## low-density non-crystalline InGaZnO₄ (mass density 5.24 g/cm³), O atom (bonded to 2 Ga and 1 Zn; 2.93 Å from the defect) at an O vacancy holding one H (charge +1; as H on metal; the missing O was bonded to 2 Ga and 1 Zn; nearest metals Ga at 1.8 Å, Ga at 1.9 Å, Zn at 2.6 Å, Zn at 3.0 Å and Zn at 3.2 Å)
r2SCAN results
remark: not checked against measurements; a learned potential made the glass; without the cell's charged background, about 0.2 eV higher per unit of positive charge; with the core hole its sign may differ
O 1s XPS binding energy shift (initial-state approximation) referenced to the mean of all O sites in the defect-free film: 0.06 eV
initial-state contribution to the O 1s binding energy shift, referenced to the same atom with no defect present: 0.20 eV